Task: estimate the r²SCAN result for a sheet of VSCl (C2/m) (2 layers).
Answer: conduction band minimum below the vacuum level 5.14 eV

Task: estimate the r2SCAN+SOC result for the (112̄0) CGaZr₂ surface (R3m, no. 160) (9.9 Å film) (remark: doubtful: it includes the strain energy of another functional's geometry).
Answer: E_surf 1.88 J m⁻²